Calculated properties

Crystal & Symmetry & System & Functional & Result \\
\hline
orthorhombic Au$_3$Ag$_3$Sn$_2$ & Amm2, no. 38 & $\mathrm{In_{Au}}$ defect (site 2 of 2), substitution level 1/12 & PBE & unit-cell parameter a 4.931 angstrom; b-axis length 6.176 angstrom; cell length c 10.42 angstrom; mean dopant–neighbour distance over the 12 closest atoms 3.076 angstrom; volumetric strain based on volume per atom 1.496 % \\
monoclinic Bi$_2$TiWO$_8$ & C2, no. 5 & $\mathrm{N_{O}}$ defect (site 4 of 4), 12.5% N doping & PBE & unit-cell parameter a 7.199 angstrom; b-axis length 11.61 angstrom; cell length c 5.107 angstrom; mean dopant–nearest-neighbour distance 2.002 angstrom; volumetric strain based on volume per atom 2.992 % \\